With HSE06 on r2SCAN geometries, we obtain for an In atom (bonded to 6 O; 2.98 Å from the defect) at an O vacancy holding two H (charge +2; as one H on metal and a hydroxyl; the missing O was bonded to 1 In, 1 Ga and 1 Zn; nearest metals Zn at 1.9 Å, Ga at 2.0 Å, In at 2.5 Å, Ga at 2.7 Å and Ga at 3.1 Å) in amorphous InGaZnO4 (a-InGaZnO4) (remark: such values missed their lab check, which had only other elements; a learned potential made the glass; the sign means little, as η is near 1) a nuclear quadrupole interaction constant C_Q(¹¹⁵In) of -177 MHz.